Computed values

[r2SCAN-L] Pb2SeTe [Pmm2], S substituting for Se, 1 in 8 (remark: doubtful: it includes the strain energy of another functional's geometry): ΔE_sub = 0.10 eV
[MS-B86bl] BiCGeSc4 [P2_1/m], Au on the Bi site, 1 in 4 (remark: doubtful: it includes the strain energy of another functional's geometry): ΔE_sub = -0.37 eV
[PET-OMat-S+D3(BJ) (machine-learned potential)] Ca2SnO4 [Pbam], Re substituting for Sn, 1 in 4: ΔE_sub = 2.08 eV
[SOGGA11] Cs3F6Rh [R-3], Rb on the Cs site (site 1 of 2), 1 in 9 (remark: doubtful: this method may have relaxed the cell to another structure than the given one): ΔE_sub = -0.17 eV
[r2SCAN+rVV10] Pb2Se2SnTe [P-3m1], Cl on the Te site, 1 in 4: ΔE_sub = -0.62 eV
[HSE06] Ni6PtGe4 [P3m1], In substituting for Ge (site 1 of 4), 1 in 12: ΔE_sub = 0.02 eV
[HSE06+D3(BJ)] NbSe7TeW3 [P3m1], P on the Se site (site 4 of 7), 1 in 21 (remark: doubtful: it includes the strain energy of another functional's geometry): ΔE_sub = 1.64 eV
[OFR2] Al4IrSi2Y [P4/mmm], Zn on the Al site, 1 in 16 (remark: doubtful: it includes the strain energy of another functional's geometry): ΔE_sub = 0.31 eV
[PBEsol] Hf2Ni2Si3 [P2_1/m], As on the Si site (3-fold site), 1 in 12: ΔE_sub = 0.85 eV
[PBEsol] Pb2S3Se3Sn4 [P2/m], Sb on the Sn site (site 1 of 2), 1 in 8: ΔE_sub = 1.00 eV
[HSE06] monoclinic tungsten(VI) oxide [P2_1/c], Ni on the W site (site 2 of 2), 1 in 8 (remark: doubtful: the cell isn't fully relaxed): ΔE_sub = 10.70 eV
[TM] Chevrel-phase Mo3Te4, B on the Te site (3-fold site), 1 in 16 (remark: doubtful: it includes the strain energy of another functional's geometry): ΔE_sub = 3.23 eV
[PBEsol] Pt3Rh8 [C2/m], Fe on the Rh site (site 1 of 4), 1 in 24: ΔE_sub = -0.33 eV
[optB88-vdW] A15 Ta3Au [Pm-3n], Zr substituting for Ta, 1 in 24 (remark: doubtful: it includes the strain energy of another functional's geometry): ΔE_sub = -0.34 eV
[MS1] As6Ga4In3P [Cm], Si on the Ga site (site 3 of 4), 1 in 12 (remark: doubtful: it includes the strain energy of another functional's geometry): ΔE_sub = 1.38 eV
[HSE06] VPt3 [Pm-3m], Nb substituting for Pt, 1 in 24 (remark: doubtful: the cell isn't fully relaxed): ΔE_sub = -0.19 eV
[HSE06+D3(BJ)] Sb2Se2Te [R-3m], Ag on the Sb site, 1 in 14 (remark: doubtful): ΔE_sub = 0.36 eV
[PBEsol] C2N2NbZr3 [R-3m], Ta on the Nb site, 1 in 4: ΔE_sub = -0.18 eV
[r2SCAN+D3(BJ)-ATM] CuO2Rb [C2/c], K on the Rb site, 1 in 8: ΔE_sub = -0.03 eV
[PBEsol] AlB2-type manganese diboride [P6/mmm], Co on the Mn site, 1 in 8: ΔE_sub = 1.22 eV
[PET-OMat-S (machine-learned potential)] ThZn4 [I4/mmm], Al substituting for Zn (4-fold site), 1 in 20: ΔE_sub = -0.40 eV
[r2SCAN+D3(BJ)-ATM] Ba3Hf2ZrO9 [P-3m1], N substituting for O (next to 1 Hf and 1 Zr), 1 in 18: ΔE_sub = 5.56 eV
[BLYP] Ni2Si3 [P6_3/mmc], Pt on the Ni site, 1 in 12 (remark: doubtful: it includes the strain energy of another functional's geometry): ΔE_sub = -0.34 eV
[HSE06] NiTa [P6_3/mmc], Ag on the Ni site, 1 in 18: ΔE_sub = 1.77 eV